Calculated properties

Within DFT-r2SCAN, a Ga atom (bonded to 4 O; 3.42 Å from the defect) (the higher in coupling of 2 such) at interstitial H (charge +1; as a hydroxyl; nearest metals Ga at 2.3 Å, Zn at 2.6 Å, Zn at 2.7 Å, Ga at 2.9 Å and In at 3.1 Å) in low-density amorphous InGaZnO4 (5.53 g/cm³) (remark: such values missed their lab check; a learned potential made the glass) is found to have a quadrupole coupling C_Q of ⁷¹Ga of 22.3 MHz and a field-gradient asymmetry η of 0.29.